## Ba2NbO4 in I4/mmm, (001) surface, 19.8 Å film
r2SCAN results
near-Fermi-level density of states (DOS, window half-width ≈ 0.2 eV): 0.421 states/eV per atom